Computed values

amorphous In-Ga-Zn-O (In:Ga:Zn = 3:2:1), Ga atom (bonded to 4 O at 1.82 to 1.87 Å) (the higher in coupling of 2 such), no defects, quench #6; HSE06 on r²SCAN geometries (remark: such values missed their lab check; a learned potential made the glass); gallium-71 quadrupolar coupling C_Q: 20.4 MHz